We ran HSE06 on rhombohedral ordered Mg0.5Cd0.25Zn0.25Te(11-20) in R3m (slab thickness = 6.7 Å) and found that its computed smallest valence-to-conduction band gap at the same k-point is 2.805 eV.
We ran HSE03 on the (010) face of monoclinic Sc2Se3 (scandium(III) selenide) in P2_1/m (slab thickness = 5.7 Å) and found that its computed smallest valence-to-conduction band gap at the same k-point is 1.872 eV. In the lab, bulk Sc2Se3 (Fddd) shows a band gap of 2.13 eV.